r²SCAN run on low-density a-InGaZnO4 model with ρ = 5.24 g·cm⁻³, O atom (neighbours Zn at 1.94 Å (which has 4 O), In at 2.09 Å (5 O), Zn at 2.10 Å (4 O), In at 2.23 Å (5 O); 2.66 Å from the defect) at interstitial H (charge 0; as H on metal; nearest metals Zn at 1.8 Å, Ga at 3.1 Å, Zn at 3.2 Å, In at 3.2 Å and In at 3.3 Å) (remark: a learned potential made the glass; this form is never the stable one in HSE06) finished: ¹⁷O isotropic hyperfine coupling constant = -18.0 MHz, smallest-magnitude ¹⁷O A-tensor principal component = -8.6 MHz, principal value of A(¹⁷O) with the second-largest magnitude = -8.8 MHz, ¹⁷O hyperfine coupling A_zz (largest-magnitude principal value) = -36.5 MHz